Crystal; Symmetry; System; Functional; Remark; Result
CuPN2; I-42d; Zn on Cu's site; r2SCAN with HSE06 band edges; -; "transition level above valence band (+1/0) 3.23 eV; transition level below conduction band (+1/0) 0.05 eV"
orthorhombic YPS; Pnma; Br_S center, site 4c at 0.49 0.25 0.69; r2SCAN with HSE06 band edges; -; "transition level above valence band (+1/0) 0.89 eV; transition level below conduction band (+1/0) 0.02 eV"
ilmenite-type TiZnO3; R-3; V_O center; HSE06; -; "transition level above valence band (+2/0) 3.48 eV; transition level below conduction band (+2/0) 1.40 eV; transition level above valence band (0/-1) 4.02 eV; transition level below conduction band (0/-1) 0.86 eV"
tetragonal CaC2; I4/mmm; N_C center; HSE06; -; "transition level above valence band (+1/0) 2.54 eV; transition level below conduction band (+1/0) 0.07 eV"
tetragonal LiBO2; I-42d; C_O center; DD-RSH-CAM; -; "transition level above valence band (+4/+2) 3.08 eV; transition level below conduction band (+4/+2) 8.61 eV; transition level above valence band (+2/+1) 3.94 eV; transition level below conduction band (+2/+1) 7.75 eV; transition level above valence band (-1/-2) 7.96 eV; transition level below conduction band (-1/-2) 3.73 eV"
4H-SiC; P63mc; interstitial N; HSE06; N_i can rearrange into a lower defect; "transition level above valence band (+2/+1) 0.12 eV; transition level below conduction band (+2/+1) 3.02 eV; transition level above valence band (+1/0) 0.96 eV; transition level below conduction band (+1/0) 2.18 eV; transition level above valence band (0/-1) 2.05 eV; transition level below conduction band (0/-1) 1.09 eV"
Ba2Mg(BO3)2; R-3m; La on Ba's site; HSE06; -; "transition level above valence band (+1/0) 5.27 eV; transition level below conduction band (+1/0) 1.34 eV; transition level above valence band (0/-1) 5.63 eV; transition level below conduction band (0/-1) 0.97 eV"
monoclinic ZnNaPO4; P2_1/c; Mg_Na center; r2SCAN with HSE06 band edges; further charges may be stable; "transition level above valence band (+1/0) 4.94 eV; transition level below conduction band (+1/0) 0.93 eV"
monoclinic Ga2Ag2TeS3; C2; Si_Ga center; HSE06; -; "transition level above valence band (+1/0) 1.89 eV; transition level below conduction band (+1/0) 0.02 eV"
monoclinic HfO2; P21/c; Sc on Hf's site next to Ti on Hf's site; PBE0; the host may rearrange around Sc_Hf–Ti_Hf(+1); "transition level above valence band (+2/+1) 0.56 eV; transition level above valence band (+1/0) 0.72 eV"
cubic TaAg3S4; P-43m; N_S center; HSE06; -; "transition level above valence band (0/-1) 0.73 eV; transition level below conduction band (0/-1) 2.05 eV"
tetragonal CuBO2; I-42d; Ni_Cu center; HSE06; -; "transition level above valence band (+1/0) 0.96 eV; transition level below conduction band (+1/0) 1.94 eV"